Calculations on a (010)-oriented surface of orthorhombic BaAg5Ga2 intermetallic [Immm, No. 71] (7.5 Å thick layer) with DFT-PBEsol yield a γ_surf of 0.84 J m⁻².
With DFT (LDA), we obtain for a (110)-oriented surface of tetragonal gold germanide (Au8Ge) [I4/mmm, No. 139] (12.3 Å thick layer) (remark: doubtful: it includes the strain energy of another functional's geometry) a γ_surf of 1.64 J m⁻².
Calculations on a (001)-oriented surface of monoclinic titanium niobium silicide (TiNbSi4) [C2/m, No. 12] (14.3 Å thick layer) with DFT (r2SCAN) yield a γ_surf of 1.60 J m⁻².
Calculations on a (001)-oriented surface of cubic Ca2FN [Fd-3m, No. 227] (4.9 Å thick layer) with PET-MAD-S 1.6 (machine-learned potential) yield a γ_surf of 0.70 J m⁻².
With PET-OMat-S+D3(BJ) (machine-learned potential), we obtain for a (010)-oriented surface of monoclinic Ag2CdSeSiTe3 [Cm, No. 8] (17.5 Å thick layer) a γ_surf of 0.50 J m⁻².
Calculations on the (100) surface of CoAu2Zn5 [I4/mmm] (3.9 Å film) with DFT-PBEsol yield a γ_surf of 1.15 J m⁻².
Calculations on a (10-10)-oriented surface of hexagonal NbCu2 intermetallic [P6/mmm, No. 191] (11.0 Å thick layer) with DFT (r2SCAN) yield a γ_surf of 2.50 J m⁻².
With WC, we obtain for a (100)-oriented surface of orthorhombic lead oxide (PbO2) [Pnma, No. 62] (16.3 Å thick layer) a γ_surf of 0.60 J m⁻².
With r2SCAN+SOC, we obtain for a (101)-oriented surface of tetragonal magnesium indium selenide (MgIn2Se4) [I-42m, No. 121] (15.5 Å thick layer) (remark: doubtful: it includes the strain energy of another functional's geometry) a γ_surf of 0.49 J m⁻².
With optB88-vdW, we obtain for the (101) surface of YB4 [P4/mbm] (3.5 Å film) (remark: doubtful: it includes the strain energy of another functional's geometry) a γ_surf of 2.59 J m⁻².
With DFT (r2SCAN), we obtain for the (010) surface of Mn2Fe3Al3 [Immm] (7.9 Å film) (remark: doubtful: it includes the strain energy of another functional's geometry) a γ_surf of 2.16 J m⁻².
Calculations on a (110)-oriented surface of orthorhombic iron cobalt platinum boride (Fe2CoPtB2) [Fmm2, No. 42] (7.4 Å thick layer) with DFT-PBEsol yield a γ_surf of 2.41 J m⁻².
With DFT (r2SCAN), we obtain for the (100) surface of BaMg2Sn2 [P4/nmm] (7.3 Å film) a γ_surf of 0.75 J m⁻².
With DFT-PBEsol, we obtain for a (001)-oriented surface of orthorhombic calcium iron nitride (Ca3FeN3) [Cmcm, No. 63] (12.4 Å thick layer) a γ_surf of 0.87 J m⁻².
Calculations on a (11-20)-oriented surface of rhombohedral AgLaSeTe [R-3m, No. 166] (7.1 Å thick layer) with SevenNet-0+D3(BJ) (machine-learned potential) yield a γ_surf of 0.66 J m⁻².
Calculations on the (100) surface of CaLa2Pt2 [P4/mbm] (4.0 Å film) with PET-MAD-S 1.6 (machine-learned potential) yield a γ_surf of 0.99 J m⁻².